According to r2SCAN+rVV10, a single Na adatom on Si(111), with one Cl on each top Si atom (remark: may depend on the cell and k-mesh) has a distance to the nearest Cl atom (at the easiest hop's saddle) of 2.54 Å, a height above the clean surface's outermost atom (at the easiest hop's saddle) of 1.05 Å and a magnitude of its Hirshfeld spin moment (at the easiest hop's saddle) of 0.00 μB.